Simulation summary

the gas-phase dissociative ionization e⁻ + InH3(NCMe) → InH3 + MeCN⁺ + 2 e⁻, NCMe: acetonitrile by B2GP-PLYP-D3(BJ)//ωB97X-D3(BJ) (remark: not checked against measurements) → thermodynamic energy threshold E_thr at 0 K 12.63 eV
gas-phase dissociative ionization e⁻ + Al(NEt2)2 → Al(NEt2) + NEt2⁺ (rearranged) + 2 e⁻ by B2GP-PLYP-D3(BJ)//ωB97X-D3(BJ) (remark: not checked against measurements) → thermodynamic energy threshold E_thr at 0 K 7.06 eV
dissociative electron capture by As(NH2) to form As + NH2⁻ in the gas phase by CCSD(T)//ωB97X-D3(BJ) (remark: not checked against measurements; a ground state's spin is unsure) → thermodynamic energy threshold E_thr at 0 K 1.77 eV
the gas-phase dissociative ionization e⁻ + Hmmp → mmp⁺ (rearranged) + H + 2 e⁻, parent molecule: 1-methoxy-2-methyl-2-propanol, mmp: 1-methoxy-2-methyl-2-propoxyl radical by PBE0-D3(BJ)//ωB97X-D3(BJ) → thermodynamic energy threshold E_thr at 0 K 9.87 eV
the gas-phase dissociative electron attachment e⁻ + GaMe2(dmae) → GaMe(dmae)⁻ + CH3, dmae: 2-dimethylaminoethoxo by ωB97M-V//ωB97X-D3(BJ) (remark: not checked against measurements) → thermodynamic energy threshold E_thr at 0 K 2.41 eV
gas-phase dissociative ionization e⁻ + PGMEA → CH3OCH2CH(CH3)OCO + CH3⁺ + 2 e⁻, parent molecule: 1-methoxy-2-propyl acetate by ωB97M-V//ωB97X-D3(BJ) → thermodynamic energy threshold E_thr at 0 K 13.78 eV
polar dissociation of an isolated WOCl4(C2H4) molecule to WCl4(C2H4)⁺ and O⁻ by electron impact by B2GP-PLYP-D3(BJ)//ωB97X-D3(BJ) (remark: not checked against measurements) → thermodynamic energy threshold E_thr at 0 K 12.58 eV
gas-phase DEA channel W(NH2) + e⁻ → W⁻ + NH2 by PBE0-D3(BJ)//ωB97X-D3(BJ) (remark: not checked against measurements; a ground state's spin is unsure) → thermodynamic energy threshold E_thr at 0 K 2.70 eV
the gas-phase dissociative ionization e⁻ + CuCl(SMe2) → Cu(SMe2) + Cl⁺ + 2 e⁻ by r2SCAN-D4//ωB97X-D3(BJ) (remark: not checked against measurements) → thermodynamic energy threshold E_thr at 0 K 18.06 eV
electron-induced loss of a singly charged hydrogen cation from gas-phase GeH4 leaving neutral GeH3 and 2 free electrons by ωB97M-V//ωB97X-D3(BJ) (remark: not checked against measurements) → thermodynamic energy threshold E_thr at 0 K 17.01 eV
the gas-phase dissociative electron attachment e⁻ + InCl3(OH2) → InCl2(OH2) + Cl⁻ by r2SCAN-D4//ωB97X-D3(BJ) (remark: not checked against measurements) → thermodynamic energy threshold E_thr at 0 K 0.20 eV
the gas-phase dissociative ionization e⁻ + CdI → Cd + I⁺ + 2 e⁻ by CCSD(T)//ωB97X-D3(BJ) (remark: not checked against measurements) → thermodynamic energy threshold E_thr at 0 K 11.12 eV
the gas-phase dissociative electron attachment e⁻ + AlMe2(NCO) → AlMe2 + NCO⁻ by B2GP-PLYP-D3(BJ)//ωB97X-D3(BJ) (remark: not checked against measurements) → thermodynamic energy threshold E_thr at 0 K 1.97 eV
gas-phase dissociative ionization e⁻ + CH2SiMe3 → CH3Si(CH)(CH3)2⁺ (rearranged) + H + 2 e⁻, parent molecule: trimethylsilylmethyl radical by ωB97M-V//ωB97X-D3(BJ) (remark: not checked against measurements) → thermodynamic energy threshold E_thr at 0 K 10.06 eV
gas-phase ion-pair formation e⁻ + Mo(allyl)2 → Mo(allyl)⁺ + allyl⁻ + e⁻ by PBE0-D3(BJ)//ωB97X-D3(BJ) (remark: not checked against measurements; a ground state's spin is unsure) → thermodynamic energy threshold E_thr at 0 K 8.74 eV
gas-phase electron-impact dissociative ionization e + Sc(SH)3 → Sc(SH)2⁺ + SH + 2e by CCSD(T)//ωB97X-D3(BJ) (remark: not checked against measurements) → thermodynamic energy threshold E_thr at 0 K 10.77 eV